DFT results

Task: estimate the DFT-r2SCAN result for ThMgHg [P-62m].
Answer: minimum Mg–Hg interatomic distance 2.93 Å and minimum Th–Hg interatomic distance 3.20 Å

Task: estimate the DFT-r2SCAN result for Ca$_2$Ag$_5$Zn$_5$ [Pmmm].
Answer: shortest Zn–Zn distance 2.65 Å, minimum Ag–Zn interatomic distance 2.70 Å and minimum Ca–Ag interatomic distance 3.04 Å

Task: estimate the DFT-r2SCAN result for Sc$_2$CoZn$_{16}$ [R3m].
Answer: shortest Zn–Zn distance 2.48 Å, minimum Co–Zn interatomic distance 2.54 Å, minimum Sc–Co interatomic distance 2.91 Å and minimum Sc–Zn interatomic distance 2.99 Å

Task: estimate the DFT-r2SCAN result for Ti$_5$Sn$_2$ [C2/m].
Answer: minimum Ti–Sn interatomic distance 2.86 Å and shortest Ti–Ti distance 2.86 Å